MgSbTe2Br (space group C2/m) by DFT (PBEsol) => bulk modulus B 25 GPa